First-principles data

Q: What does DFT-r2SCAN give for Cr5B4 [Cmcm]?
A: The largest atomic moment is 0.81 μB, the magnetisation is 0.00 T and the size of the spin polarisation at Fermi level is 0.00 %.

Q: What does DFT-r2SCAN give for Ti2Mn [I4/mmm]?
A: The largest atomic moment is 0.62 μB, the magnetisation is 0.30 T, the size of the spin polarisation at Fermi level is 57 % and the lead of parallel spins over the best other order is -27 meV per magnetic atom.

Task: estimate the DFT-PBEsol result for FeNiAs [P4/nmm] (remark: the magnetic order is undecided).
Answer: largest atomic moment 1.40 μB, magnetisation 0.00 T, size of the spin polarisation at Fermi level 0.00 % and lead of parallel spins over the best other order -1 meV per magnetic atom

Task: estimate the DFT-r2SCAN result for ReMn3Al2Ge2 [P-4m2].
Answer: largest atomic moment 3.39 μB, magnetisation 0.17 T, size of the spin polarisation at Fermi level 6 % and lead of parallel spins over the best other order -38 meV per magnetic atom

Q: What does r2SCAN+rVV10 give for CrVTe4 [P-6m2]?
A: The largest atomic moment is 2.85 μB, the magnetisation is 0.07 T, the size of the spin polarisation at Fermi level is 20 % and the lead of parallel spins over the best other order is -36 meV per magnetic atom.

Q: What does DFT-r2SCAN give for MnCoIr2 [P4/mmm]?
A: The largest atomic moment is 3.50 μB, the magnetisation is 0.44 T, the size of the spin polarisation at Fermi level is 24 % and the lead of parallel spins over the best other order is -169 meV per magnetic atom.

Q: What does DFT-r2SCAN give for LaMnNi2 [R-3m]?
A: The largest atomic moment is 3.59 μB, the magnetisation is 0.70 T, the size of the spin polarisation at Fermi level is 22 % and the lead of parallel spins over the best other order is 41 meV per magnetic atom.

Task: estimate the DFT-r2SCAN result for Sc3Ge [P63/mmc].
Answer: largest atomic moment 0.55 μB, magnetisation 0.33 T, size of the spin polarisation at Fermi level 34 % and lead of parallel spins over the best other order 22 meV per magnetic atom

Q: What does r2SCAN+U give for Cu2CoScO5 [Cmce]?
A: The largest atomic moment is 0.64 μB, the magnetisation is 0.00 T and the lead of parallel spins over the best other order is -13 meV per magnetic atom.

Task: estimate the DFT-HSE06 result for Al2VO4 [C2] (remark: the magnetic order is undecided).
Answer: largest atomic moment 2.10 μB, magnetisation 0.00 T and lead of parallel spins over the best other order -296 meV per magnetic atom

Q: What does DFT-r2SCAN give for CoGeS3 [P42/mnm]?
A: The largest atomic moment is 2.20 μB, the magnetisation is 0.00 T and the lead of parallel spins over the best other order is -138 meV per magnetic atom.

Task: estimate the DFT-r2SCAN result for Cm6NiAs2 [P-62m].
Answer: largest atomic moment 7.25 μB, magnetisation 2.37 T, size of the spin polarisation at Fermi level 27 % and lead of parallel spins over the best other order 24 meV per magnetic atom